Computed values

Crystal	Case	Theory	Remark	Defect transition level (+3/+1) above EV of GaN [eV]
(V_O + H) near the interface of GaN(0001) with overlying Al2O3	1.1 Å into the amorphous Al2O3 from interface 2, the N face, (000-1), of GaN against Al2O3	HISS	one site in one model; the passivant doesn't stay bonded at the defect; the defect moves or rebonds away from this site; includes a wider rearrangement of the stack; its depth differs with its charge; the same calculation in HSE06 missed its lab check	2.56